First-principles data

At the r²SCAN level, a Mg7HgZn16S24(1 1 -1) slab (Pm, #6) shows a surface formation energy of 0.5 J m-2.